{"formula": "Al₄In₆Cd₅S₂₀", "sg": "I-4, No. 82", "xc": "r2SCAN+rVV10", "volume [Å³ per atom]": 24.0}
{"formula": "Ni2Ge", "sg": "P21/m", "xc": "r²SCAN", "net moment [μB per atom]": 0.00}
{"formula": "ordered W₃Ge₀.₅Si₀.₅(001) surface", "sg": "P4mm, No. 99", "xc": "r²SCAN", "surface energy [J/m²]": 1.72}
{"formula": "Ba3ZnO4", "sg": "R-3c", "xc": "evGW0", "calculated band gap [eV]": 4.11}